## rhombohedral CaMgBiI (R-3m), neutral vacancy on the iodine sublattice (VI), under iodine-rich conditions
r2SCAN+rVV10 results
formation energy: 3.67 eV

## monoclinic Mo6Co5Si2 (C2/m)
PBEsol results
magnetic moment: 0.00 μB per atom

## tetragonal KRu2Sb2 (I4/mmm)
r2SCAN+rVV10 results
magnetic moment: 0.00 μB per atom

## trigonal Zn2In2Se5 (P3m1)
r2SCAN+U+rVV10 results
exfoliation energy: 47.1 meV/Å²
exfoliation energy without the dispersion term: 29.0 meV/Å²

## Lu3Ag2Zn2 (I4/mmm)
r2SCAN results
formation energy: -0.34 eV per atom

## hexagonal Hf4AsN4Te (P-6m2)
r2SCAN results
volume: 15.7 Å³ per atom

## triclinic UO2(SO4) (P-1)
r2SCAN+rVV10 results
formation energy: -2.36 eV per atom
measured: UO2(SO4) (β, P21/c): formation enthalpy = -1845.1 kJ/mol (298.15 K, solution calorimetry)

## double perovskite Sr2AlTaO6 (Fm-3m)
r2SCAN results
density: 6.74 g/cm³
energy above competing phases: -55 meV/atom
cohesive energy: 6.57 eV/atom

## orthorhombic Be2SbI (Pna21)
DD-r2SCANH with spin-orbit coupling results
calculated band gap: 2.70 eV

## tetragonal Nd4TeSe5 (I-4)
r2SCAN+rVV10 results
formation energy: -2.12 eV per atom

## hexagonal K4Pt3Bi2 (P-62m), face: (0 0 1)
r2SCAN, with faces that a learned potential relaxed and DFT didn't results
formation energy of a 5 nm particle, from slabs that a learned potential relaxed and DFT didn't: -0.168 eV per atom

## tetragonal Nb2Pt9B4 (P4/mmm)
r2SCAN+rVV10 results
formation energy: -0.29 eV per atom

## Sc2AlN (P63/mmc)
r2SCAN results
density: 3.38 g/cm³
cohesive energy: 5.28 eV/atom
states at Fermi level: 0.423 per eV per atom

## tetragonal AcAsS (P4mm)
r2SCAN results
shear modulus: 39 GPa
Young's modulus: 98 GPa

## orthorhombic CsDyMgSe3 (Cmcm)
r2SCAN results
bulk modulus: 25 GPa

## orthorhombic Rb2BaO2 (P212121)
HSE06+D3 results
volume: 23.2 Å³ per atom

## cubic Ta3Co3Sb4 (I-43d)
r2SCAN+rVV10 results
volume: 17.0 Å³ per atom

## rhombohedral Y2Al2Si2As (R-3m)
r2SCAN+rVV10 results
density: 4.06 g/cm³
energy above competing phases: -6 meV/atom
cohesive energy: 4.95 eV/atom
states at Fermi level: 0.22 per eV per atom

## Cs3KAu2Br2 (P4/mmm)
r2SCAN+rVV10 results
volume: 35.7 Å³ per atom

## monoclinic Li2Mo2O7 (C2/c)
r2SCAN+U+rVV10 results
magnetic moment: 0.00 μB per atom

## monoclinic KTlLa2Se4 (P2/m)
an optimally tuned hybrid (PBE-based, with a spin-orbit correction) results
calculated excess of the least direct gap over the band gap, by the optimally tuned hybrid: 0.35 eV

## monoclinic KPtGa2 (P21/c)
r2SCAN+rVV10 results
magnetic moment: 0.00 μB per atom

## triclinic GaAlAs2O8 (010) surface (P-1)
HSE06, with the vacuum from r2SCAN+rVV10 results
electron affinity by HSE06 at the most stable face: 5.86 eV

## rhombohedral Al4RhF15 (R32)
r2SCAN results
magnetic moment: 0.00 μB per atom

## GeSi3C4 (P63mc), B on C's site
the study of a defect (r2SCAN+rVV10, against HSE06's band edges, with one trapped carrier's self-interaction removed) results
defect's formation energy in mid-gap, under the growth that favours it: 1.39 eV

## monoclinic Na3Mg2NbO6 (C2/m)
PBEsol results
volume: 10.9 Å³ per atom

## monoclinic BaTe3O9 (101) surface (P21/m), atoms: as cut
HSE06, as a correction to r2SCAN results
ionisation energy by HSE06: 2.73 eV
electron affinity by HSE06: -0.63 eV

## orthorhombic BeSiAs2 (Pmc21)
r2SCAN+rVV10 results
magnetic moment: 0.00 μB per atom

## Zr4Ni4Ge3Si (P-43m), (100) surface, no spin
r2SCAN+rVV10 results
remark: may be polar
surface energy: 2.38 J/m²

## orthorhombic Co3Ni4Ga5 (Pmm2)
r2SCAN results
formation energy: -0.26 eV per atom

## BaNi2Al9 (P6/mmm)
r2SCAN results
bulk modulus: 86 GPa

## rhombohedral Co2Be3 (R-3m), interstitial hydrogen (H_i)
r2SCAN results
remark: in a cell of 30 atoms
binding energy of one added H atom: -0.28 eV
volume that one added H atom takes up: 3.7 Å³